We ran ωB97M-V//r²SCAN+rVV10 on Mo(CO)6 adsorbed on a full inhibitor layer of butanoic acid (bound by nPrCOOH + OH* → C4H7O2* + H2O; 4.5 per nm²), less one molecule per cell, on a-Al₂O₃ with a surface OH coverage of 7.2 per nm² (surface cell area 1.11 nm²) (remark: not checked against measurements; one patch of a glass that a learned potential made; the reference layer relaxed to a lower form; the slab has a lower form) and found that its molecular adsorption energy, E(surface + molecule) − E(surface) − E(molecule) is -0.98 eV. When H2O adsorbed on a full inhibitor layer of aniline (bound by aniline + OH* → C6H6N* + H2O; 4.2 per nm²) on a-HfO₂ with a surface OH coverage of 6.7 per nm² (surface cell area 1.19 nm²) is calculated with rev-vdW-DF2//r²SCAN+rVV10 (remark: r2SCAN+rVV10 missed its lab check on layers' densities and losses; one patch of a glass that a learned potential made), the molecular adsorption energy, E(surface + molecule) − E(surface) − E(molecule) is -0.88 eV. We ran r²SCAN+rVV10 on H2 adsorbed on a full inhibitor layer of (dimethylamino)trimethylsilane (bound by SiMe3(NMe2) → SiC5H14N* + ½ H2; 1.8 per nm²) on pristine Pt(111) (surface cell area 1.67 nm²) (remark: this method missed its lab check on layers' densities and losses) and found that its molecular adsorption energy, E(surface + molecule) − E(surface) − E(molecule) is -0.05 eV. We ran HSE06-D3(BJ)//r²SCAN+rVV10 on pinacolborane adsorbed on a-SiO₂ with a surface OH coverage of 4.1 per nm² (surface cell area 1.45 nm²) (remark: not checked against measurements; one patch of a glass that a learned potential made; the slab has a lower form) and found that its molecular adsorption energy, E(surface + molecule) − E(surface) − E(molecule) is -1.07 eV.